Computed values

With HSE06 ΔSCF, we obtain for an O atom (bonded to 1 Si at 1.65 Å and 2 Zn at 2.05 to 2.09 Å; bonded to the added Si; 1.5 Å into the amorphous InGaZn4O7 from the interface) at Si on Zn's site with added H (charge +3; 2.3 Å into the amorphous InGaZn4O7 from the interface) in a stack of all-amorphous Al2O3-on-InGaZn4O7 stack (remark: atoms' shifts narrowly missed their lab check; one small model of the interface; includes a wider rearrangement of the stack) a core-level shift (CLS) of O 1s from its mean binding energy inside the pristine (defect-free) amorphous InGaZn4O7 of 1.62 eV.
With r²SCAN ΔSCF, we obtain for an O atom (of a hydroxyl; neighbours In at 2.17 Å (which has 6 O), In at 2.28 Å (6 O), In at 2.46 Å (4 O); H at 1.051 Å; 1.05 Å from the defect) at interstitial H (charge -1; as a hydroxyl; nearest metals Zn at 2.4 Å, Zn at 2.5 Å, In at 2.6 Å, In at 2.6 Å and In at 2.7 Å) in amorphous 2:1:3 indium-gallium-zinc oxide (remark: a learned potential made the glass; metals trap two of the electrons, and in HSE06 such forms are almost never as stable as charge +1; includes a lasting rearrangement of the glass; without the cell's charged background, about 0.2 eV higher per unit of positive charge) an O 1s core-level binding energy shift relative to the O average in the defect-free film of 0.41 eV.
Calculations on an O atom (neighbours Ga at 2.02 Å (which has 5 O), In at 2.07 Å (5 O), In at 2.11 Å (5 O), Ga at 2.20 Å (5 O); 2.73 Å from the defect) at an O vacancy (charge 0; the missing O was bonded to 2 In and 2 Ga; nearest metals Ga at 1.5 Å, In at 1.9 Å, In at 2.3 Å, Ga at 2.5 Å and Ga at 3.4 Å) in amorphous In-Ga-O with In:Ga = 1:2 with HSE06 ΔSCF on r²SCAN geometries (remark: not checked against measurements; a learned potential made the glass) yield an O 1s core-level binding energy shift relative to the O average in the defect-free film of -0.45 eV.
Calculations on an O atom (in MoO2; bonded to Mo) of the adsorbed product of the step MoO2Cl* → MoO2* + Cl* (earlier: MoO2Cl2 dissociates at its bond to Cl) on clean (111) surface of copper (at a coverage of 1.14/nm²) with RPBE ΔSCF on r²SCAN+rVV10 geometries (remark: not checked against measurements; the product may have lower forms) yield a ΔBE(O 1s) vs. O bonded to Mo in MoO2Cl2(g) (adsorbate-free surface work function Φ added) of -4.39 eV.
Calculations on an O atom (bonded to 2 Si of the surface) of reacted N2O (split into N2 (with no bond to the surface) and O (on Si)) on bare Si(100), with buckled dimers (p(2×2)) (coverage 0.85 per nm²) with PBEsol ΔSCF on r²SCAN+rVV10 geometries (remark: not checked against measurements; other products may be lower) yield an O 1s XPS chemical shift referenced to the O atom bonded to N in the free N2O molecule of -5.59 eV.
Calculations on an O atom (bonded to 1 Si at 1.65 Å and 2 Hf at 2.14 to 2.32 Å; 2.3 Å from the defect's centre; 1.2 Å into the amorphous HfO2 from the interface) at an O vacancy (charge +2; 2.7 Å into the amorphous HfO2 from the interface) in a stack of all-amorphous HfO2-on-SiO2 stack with HSE06 ΔSCF (remark: atoms' shifts narrowly missed their lab check; one small model of the interface; includes a wider rearrangement of the stack) yield a core-level shift (CLS) of O 1s from its mean binding energy inside the pristine (defect-free) amorphous HfO2 of 2.08 eV.
Calculations on an O atom (bonded to 2 Si at 1.63 to 1.64 Å with an angle of 145°; 4.1 Å from the defect's centre; 0.1 Å into the Si from the interface) at a Si dangling bond (backed by three Si) (charge +1; 1.0 Å into the Si from the interface) in a stack of HfSiO4/Si(001) with r²SCAN ΔSCF on HSE06 geometries (remark: atoms' shifts narrowly missed their lab check; one small model of the interface; a final state kept from drawing electrons into an empty level) yield an O 1s core-level shift relative to the same atom in the defect-free structure of 0.38 eV.
With LAK ΔSCF on r²SCAN geometries, we obtain for an O atom (neighbours Zn at 1.93 Å (which has 5 O), Zn at 1.98 Å (4 O), Zn at 2.01 Å (4 O), In at 2.25 Å (6 O)) in amorphous In-Zn-O with In:Zn = 1:1 (non-defective cell, melt-quench realization 3) (remark: not checked against measurements; a learned potential made the glass) an O 1s core-level binding energy shift relative to the O average in the defect-free film of -0.13 eV.
Calculations on the O atom (of those within 4 Å) whose 1s level changes most at an O vacancy (charge 0) in amorphous 5:1:6 indium-gallium-zinc oxide with r²SCAN ΔSCF (remark: not checked against measurements; a learned potential made the glass; some sites may ionize in a larger cell; some sites include a lasting rearrangement of the glass) yield a mean shift in O 1s core-electron binding energy (ΔCEBE) across 15 sites, measured from the oxygen average in the defect-free film of 0.08 eV, an O 1s BE shift vs. the defect-free film's O mean (lowest of 15 sites) of -1.26 eV, a ΔBE(O 1s) relative to the O mean in the defect-free film (max of 15 sites) of 0.87 eV and a site-to-site variation (1σ) in the O 1s core-level shift across 15 sites of 0.51 eV.
Calculations on an O atom (bonded to C, and to Hf of the surface) of intact adsorbed acetic acid on clean monoclinic HfO2(-111) surface (at a coverage of 0.76/nm²) with PBEsol ΔSCF on r²SCAN+rVV10 geometries (remark: not checked against measurements; at best metastable, as a reacted form is lower) yield an O 1s XPS chemical shift referenced to the O atom bonded to C in the free AcOH molecule of -1.89 eV.
With LAK ΔSCF on r²SCAN geometries, we obtain for an O atom (neighbours Ga at 1.91 Å (which has 4 O), Zn at 2.09 Å (5 O), Zn at 2.12 Å (4 O), In at 2.17 Å (5 O); 2.63 Å from the defect) at an O vacancy holding one H (charge +1; as H on metal; the missing O was bonded to 2 In and 2 Zn; nearest metals In at 2.0 Å, Zn at 2.2 Å, Zn at 2.2 Å, In at 2.6 Å and Zn at 3.2 Å) in glassy InGaZnO4 (remark: not checked against measurements; a learned potential made the glass; without the cell's charged background, about 0.2 eV higher per unit of positive charge) an O 1s core-level binding energy shift relative to the O average in the defect-free film of 0.47 eV.
With LAK ΔSCF on r²SCAN geometries, we obtain for an O atom (neighbours Zn at 1.88 Å (which has 4 O), Zn at 1.95 Å (5 O), In at 2.10 Å (5 O); 2.62 Å from the defect) at interstitial H (charge -1; as H on metal; nearest metals In at 1.8 Å, In at 2.5 Å, In at 2.9 Å, Zn at 3.3 Å and Zn at 3.5 Å) in amorphous 4:1:1 indium-gallium-zinc oxide (remark: not checked against measurements; a learned potential made the glass; usually not the lowest form at this charge; includes a lasting rearrangement of the glass; without the cell's charged background, about 0.2 eV higher per unit of positive charge) an O 1s core-level binding energy shift relative to the O average in the defect-free film of -0.52 eV.
With PBEsol ΔSCF on r²SCAN+rVV10 geometries, we obtain for an O atom (in C5MoO5; bonded to C; 5.4 Å above the adsorbate-free surface's top heavy atom) of the adsorbed product of the step Mo(CO)6 → Mo(CO)5* + CO on β-Si3N4(0001) with 6.0 NH2 and 6.0 NH per nm² (coverage 0.67 per nm²) (remark: not checked against measurements; the product may have lower forms) a core-level O 1s binding-energy shift (relative to O bonded to C in gaseous hexacarbonylmolybdenum) of -3.12 eV.
Calculations on an O atom (neighbours Zn at 1.84 Å (which has 3 O), Zn at 1.92 Å (4 O), Zn at 2.01 Å (4 O), Zn at 2.12 Å (5 O); 2.83 Å from the defect) at an O vacancy (charge +2; the missing O was bonded to 2 In and 1 Zn; nearest metals In at 2.3 Å, Zn at 2.3 Å, In at 2.7 Å, Zn at 2.8 Å and Zn at 2.9 Å) in amorphous In-Zn-O with In:Zn = 1:3 with HSE06 ΔSCF on r²SCAN geometries (remark: not checked against measurements; a learned potential made the glass; without the cell's charged background, about 0.2 eV higher per unit of positive charge) yield an O 1s core-level binding energy shift relative to the O average in the defect-free film of 0.24 eV.
Calculations on an arsenic substitutional on oxygen (As_O) in β-Ga2O3 (C2/m) (charge +1, on the O site with 3 Ga at 1.84 to 1.94 Å, atom: O with 1 As at 1.94 Å and 3 Ga at 1.97 to 2.23 Å, 1.9 Å from the defect) with PBEsol ΔSCF on r²SCAN geometries (remark: such values missed their lab check) yield an O 1s binding energy shift with respect to the corresponding site in the pristine bulk of 1.64 eV and an O 1s XPS chemical shift vs. the mean of all oxygen sites in the defect-free crystal of 1.75 eV.
With LAK ΔSCF on r²SCAN geometries, we obtain for an O atom (bonded to 1 Al at 1.86 Å and 2 Hf at 2.07 to 2.09 Å; bonded to the added Al; 1.9 Å into the amorphous HfO2 from the electrode's outer plane) at Al on Ti's site (in the electrode's outer plane against the amorphous HfO2) in a stack of amorphous layers of HfO2 and SiO2 between TiN(001) contacts with 1.7 × 10¹⁴ cm⁻² of additional oxygen (remark: atoms' shifts narrowly missed their lab check; one small model of the interface; the shift's zero is unsure by a few tenths of an eV) an O 1s CLS vs. the mean BE 3–5.5 Å from the metal in defect-free a-HfO2 of -0.60 eV.